Calculated properties

Within TASK, In on Si's site near the interface of pseudomorphic Si0.75Ge0.25 on Si(001) (2.0 Å into Si from interface 1, 4-fold Si-coordinated site) (remark: one site in one model; shallow levels aren't counted) is found to have a charge state with the lowest formation energy at every Fermi level in the Si0.75Ge0.25 gap of -1 e.
A Si dangling bond (backed by two Si and one Ge, a centre of the Pb family) with added H near the interface of SiO2 on Si0.75Ge0.25(001) strained to Si (0.9 Å into the Si0.75Ge0.25 from interface 1) was studied in HISS (remark: one site in one model; shallow levels aren't counted; a lower structure may be missing), where its charge state with the lowest formation energy at every Fermi level in the Si0.75Ge0.25 gap equals 0.00 e.